formula	system	functional	r(Sc–C) for the bond being broken [Å]	Mayer bond index of the breaking Sc···C bond	r(H–O) for the bond being broken [Å]	Mayer bond index of the breaking H···O bond	length of the forming Sc–O bond [Å]	Mayer's bond order for the nascent scandium-oxygen bond
transition state of the gas-phase protolysis Sc(MeCp)3 + HCOOH → Sc(HCOO)(MeCp)2 + MeCpH	singlet path; MeCpH: 1-methylcyclopentadiene	ωB97X-D3(BJ)	2.57	0.58	1.21	0.47	2.11	0.42